Computed values

formula; symmetry; system; theory; electron affinity (EA) [eV]
SnGeSeTe; R3m; (010) surface, 4.2 Å film; DFT-PBEsol; 3.93
vacancy-ordered double perovskite Rb2SnBr6; Fm-3m; (111) surface, 12.7 Å film; DFT-PBEsol; 4.87
tetragonal SrHfO3; I4/mcm; (100) surface, 11.4 Å film; DFT-PBE; 2.07
SSb₄Se₅; -; neutral selenium vacancy defect (Vac_Se) (site 2 of 3) in a sheet, 20-atom cell; DFT-PBE; 4.53